Computed values

formula	case	method	remark	result
B1 TaC	F_{i} migration, path: the lowest for long-range travel	DFT-PBEsol	not checked against measurements	migration barrier at a hydrostatic volume change of -1.5% 1.332 eV; migration barrier at a hydrostatic volume change of +1.5% 1.256 eV; migration barrier at -2% biaxial strain in the (001) plane in the most favourable orientation 1.419 eV; migration barrier at +2% biaxial strain in the (001) plane in the most favourable orientation 1.292 eV; migration barrier at -1% strain under uniaxial stress along [100] in the most favourable orientation 1.353 eV; migration barrier at +1% strain under uniaxial stress along [100] in the most favourable orientation 1.294 eV
rock-salt MgO	Ni_{i} migration, path: the lowest for long-range travel, charge +2	DFT-r2SCAN	a rival form or path lies close; the supercell may bias an open shell's anisotropy; not checked against measurements	migration barrier at a hydrostatic volume change of -1.5% 0.336 eV; migration barrier at a hydrostatic volume change of +1.5% 0.323 eV; migration barrier at -2% biaxial strain in the (001) plane in the most favourable orientation 0.259 eV; migration barrier at -1% strain under uniaxial stress along [110] in the most favourable orientation 0.292 eV; migration barrier at +1% strain under uniaxial stress along [110] in the most favourable orientation 0.224 eV
sphalerite-type CdTe	O_{i} migration, path: the lowest for long-range travel, charge 0	DFT-r2SCAN	a rival form or path lies close; not checked against measurements	migration barrier at a hydrostatic volume change of -1.5% 0.904 eV; migration barrier at a hydrostatic volume change of +1.5% 0.931 eV; migration barrier at -2% biaxial strain in the (001) plane in the most favourable orientation 0.854 eV; migration barrier at +2% biaxial strain in the (001) plane in the most favourable orientation 0.919 eV; migration barrier at -1% strain under uniaxial stress along [110] in the most favourable orientation 0.904 eV; migration barrier at +1% strain under uniaxial stress along [110] in the most favourable orientation 0.931 eV
C-type Y2O3	S_{i} migration, path: the lowest for long-range travel, charge +2	DFT-r2SCAN	not checked against measurements	migration barrier at a hydrostatic volume change of -1.5% 1.250 eV; migration barrier at a hydrostatic volume change of +1.5% 1.284 eV; migration barrier at -2% biaxial strain in the (001) plane in the most favourable orientation 1.134 eV; migration barrier at +2% biaxial strain in the (001) plane in the most favourable orientation 1.301 eV; migration barrier at -1% strain under uniaxial stress along [110] in the most favourable orientation 1.267 eV; migration barrier at +1% strain under uniaxial stress along [110] in the most favourable orientation 1.207 eV